LuSc2AlO6 [No. 146] by mBEEF (remark: doubtful: the cell isn't fully relaxed) -> electron band mass 2.00 mₑ
CsKH2 [R3m] by vdW-DF -> electron band mass 0.47 mₑ
YSeCl [No. 216] by PBEsol+SOC -> electron band mass 0.72 mₑ
ordered CdS0.4Se0.4Te0.2 [No. 160] by r²SCAN -> electron band mass 0.10 mₑ
CdZn4S2Se3 [R3m] by PBEsol -> electron band mass 0.11 mₑ
Mg2Zn4S5Se [No. 25] by BEEF-vdW (remark: doubtful: the gap is so narrow that the bands may be inverted) -> electron band mass 0.27 mₑ
ordered Mg0.4Zn0.2Cd0.4S0.4Te0.6 [No. 8] by r2SCAN+D3(BJ)-ATM -> electron band mass 0.17 mₑ
Sc2InBN4 [No. 160] by rev-vdW-DF2 -> electron band mass 0.36 mₑ
CsAgI2 [No. 129] by LDA+SOC -> electron band mass 0.40 mₑ
Sr2BrCl3 [P-4m2] by PBEsol -> electron band mass 0.35 mₑ
Cs2PbF2Cl2 [No. 139] by PBEsol -> electron band mass 0.55 mₑ
CuInSSe [No. 9] by r²SCAN (remark: doubtful: the gap is so narrow that the bands may be inverted) -> electron band mass 0.06 mₑ
SrGeSSe [No. 123] by HSE06 -> electron band mass 0.18 mₑ
ThSe2Cl2 [No. 12] by N12 -> electron band mass 0.49 mₑ
Na3TaSe2S2 [Fmm2] by PBEsol -> electron band mass 0.99 mₑ
Sc2AsPSe8 [No. 5] by HSE06+D3(BJ) (remark: doubtful) -> electron band mass 0.63 mₑ